Simulation summary

Calculations on the (100) intermetallic Zr₂IrZn surface (#11) (t_film = 10.1 Å) with GGA-PBEsol yield a D(E) averaged from about 0.2 eV below to about 0.2 eV above EF of 0.797 states/eV per atom.